DFT results

At the r²SCAN + SOC level, electrons in the conduction band of orthorhombic perovskite KNbO3 shows a Seebeck coefficient at 600 K and a carrier concentration of 1e+18 cm⁻³ of -560 μV K⁻¹, a Seebeck coefficient at 600 K and a carrier concentration of 1e+19 cm⁻³ of -366 μV K⁻¹, a Seebeck coefficient at 600 K and a carrier concentration of 1e+20 cm⁻³ of -199 μV K⁻¹ and a Seebeck coefficient at 600 K and a carrier concentration of 1e+21 cm⁻³ of -113 μV K⁻¹.

According to r2SCAN meta-GGA, AlSnSbO6 (P-31c, No. 163) has an ω_max of 785 1/cm, a highest LO phonon frequency at Γ of 785 1/cm, an average phonon frequency of 433 1/cm, a Debye temperature from the mean phonon frequency of 830 K, a width of the widest forbidden frequency range between phonon bands of 18 1/cm and a zero-point energy of 80.5 meV atom⁻¹.

At the r2SCAN meta-GGA level, Na4TiO4 (P-1, No. 2) (at 300 K) shows a κ_L ∥ a (within one 100 nm grain) of 2.9 W m⁻¹ K⁻¹, a b-axis κ_ph within one 100 nm crystallite of 2.9 W m⁻¹ K⁻¹ and a c-axis lattice thermal conductivity of a single 100 nm grain of 3.0 W m⁻¹ K⁻¹.

At the r²SCAN + SOC level, hole carriers in CdSiN2 (I-42d, No. 122) shows a maximum PF/τ at 300 K of 24 ×10¹⁰ W/(m K² s), a maximum PF/τ at 600 K of 59 ×10¹⁰ W/(m K² s) and a maximum PF/τ at 900 K of 78 ×10¹⁰ W/(m K² s).

According to r2SCAN meta-GGA, β-K2AgF4 (at 300 K) has a frequency below which phonons contribute 50% of κ_L of 44 1/cm and a frequency below which phonons contribute 90% of κ_L of 144 1/cm.

At the r²SCAN+U level, BiMnO(AsO4) (P-1) (at 600 K) shows a lattice thermal conductivity κ_L of 1.7 W m⁻¹ K⁻¹, an isotope-pure lattice thermal conductivity (LTC) of 1.7 W m⁻¹ K⁻¹, a κ_L at 100 nm grain size of 1.4 W m⁻¹ K⁻¹, a thermal diffusivity due to phonons of 0.60 mm²/s, a volumetric heat capacity at constant volume of 2.75 MJ/(m³ K) and a heat-capacity-weighted anharmonic phonon linewidth as a percentage of frequency of 5.9.

At the r2SCAN meta-GGA level, Zn8TeSe7 (F-43m) shows an ω_max of 242 1/cm, a highest LO phonon frequency at Γ of 242 1/cm, an average phonon frequency of 150 1/cm, a Debye temperature from the mean phonon frequency of 287 K, a width of the widest forbidden frequency range between phonon bands of 0 1/cm and a zero-point energy of 27.8 meV atom⁻¹.

At the r²SCAN+rVV10 level, Al2Se2S (Imm2) (at 600 K) shows an ω at 50% κ_ph accumulation (100 nm grains) of 67 1/cm and an ω at 90% κ_ph accumulation (100 nm grains) of 134 1/cm.